Calculated properties

Formula; Case; Method; Remark; ΔWF upon coating [eV]
bare W(110); ordered monolayer of the thiol C6H6S (R-SH → RS* + ½ H2, R = phenyl), 3.54 molecules per nm², 1 per cell; r2SCAN+rVV10 on rev-vdW-DF2 geometries; "this kind of calculation missed its lab check; such changes were mostly too negative"; -1.52